compound	case	method	remark	core-level Ge 2p binding-energy shift (relative to the mean line inside the Ge) [eV]
GeO2-on-germanium system with (001) substrate orientation	Ge atom (bonded to 4 O at 1.73 to 1.75 Å; 1.5 Å into the amorphous GeO2 from the interface) in a stack	r2SCAN ΔSCF on HSE06 geometries	atoms' shifts narrowly missed their lab check; one small model of the interface; includes this model's interface dipole	2.01